Formula	Case	Theory	Remark	Bader charge on the adsorbate (net, positive for electron loss) [e]	Vacuum-level change caused by the adsorbate [eV]
N2H4 on amorphous Al2O3 bearing 7.2 nm⁻² F	adsorbed without dissociation, 0.90/nm²	r2SCAN+rVV10	one small patch, and a learned potential made the glass; the surface is metastable, as it has a lower form	0.05	-1.10